Compound; Space group; System; Method; Remark; Result
CrHf2Mn; No. 225; -3% uniaxial strain along [111]; MACE-MPA-0 (machine-learned potential); -; "elastic strain energy 6.411 meV/atom; longitudinal stress in uniaxial tension (+) or compression (−) -4.287 GPa"
Al3GaInSb5; No. 160; -3% biaxial strain in the (0001) plane; PET-OMat-S (machine-learned potential); -; "elastic strain energy 18.18 meV/atom; mean in-plane normal stress in the tension-positive convention -3.229 GPa"
β-tridymite O2Si; No. 194; +0.75% shear strain between [11-20] and [0001]; BKS (force field); -; "elastic strain energy 0.139 meV/atom; shear stress τ 0.352 GPa"
Fe2Ni3Cu; P4/mmm; +1.5% biaxial strain in the (110) plane, other dimensions held; SevenNet-0 (machine-learned potential); -; "elastic strain energy 5.306 meV/atom; mean in-plane normal stress in the tension-positive convention 4.867 GPa"
FeIrPt6; No. 139; -1% biaxial strain in the (001) plane; PET-OMat-S (machine-learned potential); -; "elastic strain energy 2.749 meV/atom; mean in-plane normal stress in the tension-positive convention -3.075 GPa"
AsGa4PSb2; No. 8; +2.25% shear strain between [001] and [010]; r²SCAN; -; "elastic strain energy 1.656 meV/atom; shear stress τ 0.949 GPa"
87R-CSi; -; +1.6% biaxial strain in the (0001) plane; r²SCAN+D4; -; "elastic strain energy 9.971 meV/atom; mean in-plane normal stress in the tension-positive convention 9.420 GPa"
InNi3; No. 194; -2.4% uniaxial strain along [0001]; HSE06; doubtful; "elastic strain energy 4.121 meV/atom; longitudinal stress in uniaxial tension (+) or compression (−) -4.763 GPa"
pyrite-type O2Pb; -; +3% uniaxial strain along [001]; MACE-MPA-0 (machine-learned potential); -; "elastic strain energy 5.429 meV/atom; longitudinal stress in uniaxial tension (+) or compression (−) 4.328 GPa"
Br2CdI4InRb; No. 5; +1.5% biaxial strain in the (001) plane; r²SCAN; -; "elastic strain energy 1.479 meV/atom; mean in-plane normal stress in the tension-positive convention 0.399 GPa"
KAgPtF6; P312; +1% biaxial strain in the (0001) plane; OFR2; -; "elastic strain energy 0.451 meV/atom; mean in-plane normal stress in the tension-positive convention 0.607 GPa"
CrSe4Te2W2; No. 156; +1.5% biaxial strain in the (0001) plane; rev-vdW-DF2; -; "elastic strain energy 5.762 meV/atom; mean in-plane normal stress in the tension-positive convention 2.735 GPa"
Mg2Pb3S3Se2; No. 44; -1% biaxial strain in the (001) plane; PET-OMAD-S (machine-learned potential); -; "elastic strain energy 1.561 meV/atom; mean in-plane normal stress in the tension-positive convention -1.062 GPa"
foordite Nb2O6Sn; -; -1.2% uniaxial strain along [100]; PET-MAD-S 1.6 (machine-learned potential); -; "elastic strain energy 0.728 meV/atom; longitudinal stress in uniaxial tension (+) or compression (−) -1.505 GPa"
Mn2Pb3Sn; No. 42; +2.4% biaxial strain in the (001) plane; PBEsol; doubtful; elastic strain energy 8.886 meV/atom
As5Cu4Y2; No. 139; -0.8% uniaxial strain along [110]; PET-MAD-S 1.6 (machine-learned potential); -; "elastic strain energy 0.398 meV/atom; longitudinal stress in uniaxial tension (+) or compression (−) -0.920 GPa"
AgCu6Ni; No. 25; +1% biaxial strain in the (010) plane; MACE-MPA-0 (machine-learned potential); -; "elastic strain energy 1.941 meV/atom; mean in-plane normal stress in the tension-positive convention 2.373 GPa"
AlGaMg6Pd2; No. 25; -1% uniaxial strain along [010]; SevenNet-0 (machine-learned potential); doubtful: it relaxed to a cell whose proportions differ from the given one's by over 8%; "elastic strain energy 0.255 meV/atom; longitudinal stress in uniaxial tension (+) or compression (−) -0.419 GPa"
SbSc4Te4; No. 12; +2% uniaxial strain along [001], other dimensions held; PET-OMAD-S (machine-learned potential); -; "elastic strain energy 2.207 meV/atom; longitudinal stress in uniaxial tension (+) or compression (−) 1.349 GPa"
CoNiSi2Ti2; No. 160; +2% biaxial strain in the (0001) plane; r²SCAN+rVV10; -; "elastic strain energy 7.660 meV/atom; mean in-plane normal stress in the tension-positive convention 4.196 GPa"
CeRu2CP; Cmcm; +0.75% biaxial strain in the (001) plane; PBEsol; -; "elastic strain energy 1.720 meV/atom; mean in-plane normal stress in the tension-positive convention 2.595 GPa"
BGa4In3Sb8; No. 156; -1.2% uniaxial strain along [11-20]; PBEsol; -; "elastic strain energy 1.097 meV/atom; longitudinal stress in uniaxial tension (+) or compression (−) -0.835 GPa"
Ba2TlPCl2; P-6m2; +1.5% biaxial strain in the (0001) plane; MS2; -; "elastic strain energy 2.452 meV/atom; mean in-plane normal stress in the tension-positive convention 0.850 GPa"
Co2Np; No. 227; +1.5% biaxial strain in the (001) plane; MACE-MPA-0 (machine-learned potential); -; "elastic strain energy 1.480 meV/atom; mean in-plane normal stress in the tension-positive convention 1.051 GPa"
MgO5Zn4; No. 71; +2% biaxial strain in the (001) plane, other dimensions held; r²SCAN; -; "elastic strain energy 10.19 meV/atom; mean in-plane normal stress in the tension-positive convention 8.088 GPa"
Pb3Se4Sn3Te2; No. 12; +6.75% shear strain between [010] and [001]; r²SCAN; -; "elastic strain energy 7.480 meV/atom; shear stress τ 1.173 GPa"
Hf4MnRh3; P4/mmm; +1.6% uniaxial strain along [110]; PET-OMAD-S (machine-learned potential); -; "elastic strain energy 2.047 meV/atom; longitudinal stress in uniaxial tension (+) or compression (−) 2.552 GPa"
PtS; No. 131; +1.5% biaxial strain in the (001) plane; PBEsol; -; "elastic strain energy 3.601 meV/atom; mean in-plane normal stress in the tension-positive convention 2.390 GPa"
AlNi4U; No. 216; +2% biaxial strain in the (001) plane; r²SCAN; -; "elastic strain energy 6.826 meV/atom; mean in-plane normal stress in the tension-positive convention 3.990 GPa"
Co3MoW2; No. 25; -1.2% biaxial strain in the (010) plane; HSE06; -; "elastic strain energy 4.382 meV/atom; mean in-plane normal stress in the tension-positive convention -4.396 GPa"
FeMgSc2; No. 123; +2% biaxial strain in the (001) plane; HSE12; doubtful; elastic strain energy 7.860 meV/atom
C3GeSi3Sn; No. 156; -3% uniaxial strain along [0001], other dimensions held; PBEsol; doubtful; elastic strain energy 12.83 meV/atom